Calculated properties

Mo2SiO5 (C2/m); r2SCAN; density 5.20 g/cm³; decomposition energy ΔE_d (compound minus competing phases) 99 meV/atom; cohesive energy 5.99 eV per atom
LiF (P63/mmc); r2SCAN; density 2.70 g/cm³; decomposition energy ΔE_d (compound minus competing phases) 45 meV/atom; cohesive energy 4.35 eV per atom [measured: LiF (Fm-3m): density = 2.63 g/cm³ (theoretical density), cohesive energy = 854.33 kJ/mol (298 K)]